Compound	Method	Result
In₀.₀₆₂₅Ga₀.₉₃₇₅As/AlP heterojunction (substrate: GaAs₀.₁₈₇₅P₀.₈₁₂₅(001))	HSE06 + SOC	conduction band offset of AlP with respect to In₀.₀₆₂₅Ga₀.₉₃₇₅As -0.403 eV; valence band offset of In₀.₀₆₂₅Ga₀.₉₃₇₅As with respect to AlP 1.32 eV; computed band gap of In₀.₀₆₂₅Ga₀.₉₃₇₅As 1.31 eV; computed band gap of AlP 2.23 eV
Zn0.375Cd0.625Se/MgSe on InP(001)	HSE06 + SOC	conduction band offset of MgSe with respect to Zn₀.₃₇₅Cd₀.₆₂₅Se 1.04 eV; valence band offset of Zn₀.₃₇₅Cd₀.₆₂₅Se with respect to MgSe 0.863 eV; computed band gap of Zn₀.₃₇₅Cd₀.₆₂₅Se 1.62 eV; computed band gap of MgSe 3.52 eV
Si₀.₅Ge₀.₅/Si₀.₆₂₅Ge₀.₃₇₅ heterojunction (substrate: Si(001))	HSE06 + SOC	conduction band offset of Si₀.₆₂₅Ge₀.₃₇₅ with respect to Si₀.₅Ge₀.₅ -0.0540 eV; valence band offset of Si₀.₅Ge₀.₅ with respect to Si₀.₆₂₅Ge₀.₃₇₅ 0.129 eV; computed band gap of Si₀.₅Ge₀.₅ 0.781 eV; computed band gap of Si₀.₆₂₅Ge₀.₃₇₅ 0.856 eV
GaAs₀.₀₆₂₅Sb₀.₉₃₇₅/AlAs heterojunction (substrate: In₀.₈₁₂₅Ga₀.₁₈₇₅As₀.₃₁₂₅P₀.₆₈₇₅(110))	HSE06 + SOC	conduction band offset of AlAs with respect to GaAs₀.₀₆₂₅Sb₀.₉₃₇₅ 0.0792 eV; valence band offset of GaAs₀.₀₆₂₅Sb₀.₉₃₇₅ with respect to AlAs 1.36 eV; computed band gap of GaAs₀.₀₆₂₅Sb₀.₉₃₇₅ 0.384 eV; computed band gap of AlAs 1.83 eV